First-principles data

At the DFT (PBEsol) level, Cs2Pd2PtSe4 (Fmmm) (-0.75% biaxial strain in the (010) plane) shows a calculated smallest direct gap of 1.202 eV.

At the r2SCAN+rVV10 level, tetragonal Co$_2$Pt$_3$Cu (P4/mmm, no. 123) shows a net moment of 0.9 μB/atom.

At the DFT (PBEsol) level, monoclinic RbSnH (P2$_1$/m, no. 11) (on the lattice of KSnH) shows a lowest optical phonon at the zone centre (negative if imaginary) of 65.10 cm⁻¹.

At the hybrid DFT (HSE06) level, triclinic ZnCd$_5$S$_4$Te$_2$ (P1, no. 1) shows a lattice constant a of 7.354 Å, a lattice constant b of 7.355 Å, a lattice constant c of 7.390 Å, a density of 5.112 g/cm³ and a mean distance to the nearest neighbour of 2.525 Å.

According to DD-PBE0, tetragonal ordered RbNa$_{0.5}$Li$_{0.5}$S (P$\bar{4}$m2, no. 115) (on the lattice of K2NaLiS2) has a calculated band gap of 4.9 eV.

At the DFT (r2SCAN) level, monoclinic Pb$_2$Ti$_3$O$_8$ (C2/m, no. 12) (+0.5% biaxial strain in the (010) plane) shows a lowest optical phonon at the zone centre (negative if imaginary) of 70.60 cm⁻¹, a mean electronic relative permittivity of 5.543 and a long-wavelength refractive index (mean over directions) of 2.354.

According to PET-OMAD-S (machine-learned potential), tetragonal Mo$_2$RhCu (P4/mmm, no. 123) has a bulk modulus of 239 GPa.

At the r2SCAN+rVV10 level, orthorhombic ordered Ta$_{1.5}$Nb$_{0.5}$W (Cmm2, no. 35) shows a density of states within about 0.2 eV of the Fermi level of 0.930 states/eV per atom.